HSE06 predicts that Rb2 S4 Sm1 Tm1 (P2/m) (remark: 4f levels left out) has a calculated VBM–CBM gap of 3.15 eV. r2SCAN+U predicts that K3WF7 (Cm) has a density-of-states mass of conduction electrons of 0.41 m₀, a conduction band effective density of states N_c at 300 K of 6.5e+18 cm^-3, an energy distance to the next-lowest conduction band with the same spin orientation of 0.27 eV, a separation between E_c↑ and E_c↓ of 0.18 eV, a hole density-of-states effective mass of 18 m₀ and an effective valence band density of states (300 K) of 1.8e+21 cm^-3. r2SCAN+rVV10 gives Ba3 F3 Se1 (R-3) an effective mass of electrons of 1.20 m₀. r2SCAN gives Mg1 Ni2 Y2 (P4/mbm) a wavelength at the reflectance minimum of 510 nm and a reflectivity at the dip of 57 %. r2SCAN predicts that Au1 C1 Hf2 (R-3m) has a hyperbolic spectral bandwidth Δ(ħω) of 0.00 eV and an average interband contribution to Im(ε) in the 800–2500 nm range of 31. r2SCAN predicts that B2 Ba1 O13 S3 (Pnma) has a second-order elastic constant C44 of 12.0 GPa, a second-order elastic constant C55 of 36.2 GPa and a second-order elastic constant C66 of 13.0 GPa. r2SCAN gives Ag1 Ga2 Sr5 (I4/mcm) a NN Ga–Ga separation of 2.53 Å, a minimum strontium–gallium bond distance d_min of 3.36 Å and a minimum strontium–silver bond distance d_min of 3.55 Å. HSE06 gives Cl9 Mn2 Sn1 Tl3 (P-3m1) a calculated E_g (direct) of 3.67 eV and a calculated band gap including spin-orbit coupling of 3.21 eV. r2SCAN+rVV10 predicts that At1 Ba2 Sb1 (R-3m) has a V/N of 46.6 A^3/atom. r2SCAN gives O1 Sc1 Se2 Y1 (P4/nmm) a formation energy of -2.62 eV per atom. r2SCAN+U gives Fe1 Mg1 O4 Ti1 (P4₁) a magnetic moment per atom of 0.00 μB/atom. r2SCAN gives Ag1 Co1 Sc2 (P4/mmm) a Sc-3d N(E_F) per eV per Sc atom of 0.59, a Co-3d N(E_F) per eV per Co atom of 0.20 and an Ag-4d N(E_F) per eV per Ag atom of 0.060.